Computed values

[one-shot HSE06 on r²SCAN+rVV10 orbitals and geometries] slab model of the orthorhombic Pca21 ZrO₂ (100) surface (free-standing, 6 cation layers), polar axis c, bare 1×2 supercell (51 Å²), 2 Lu_Zr and 1 V_O in the middle layers (remark: not checked against measurements; the doped film is only metastable; includes a rearrangement of a face): E_sol(Lu), bixbyite Lu₂O₃ consumed, monoclinic ZrO₂ released = 0.538 eV per Lu
[PBEsol on r²SCAN+rVV10 geometries] substrate-free TiO₂ film (tetragonal rutile, P42/mnm) with (110) orientation and 6 layers of cations, p(2×1), clean surfaces, 2 substitutional Lu at Ti sites with 1 O vacancy per 38 Å² cell, dopants in the middle of the film (remark: not checked against measurements): solution energy (taking up bixbyite Lu2O3 and giving off rutile TiO2) = 1.102 eV per Lu, unsigned change in vacuum-level step relative to the undoped film = 0.84 eV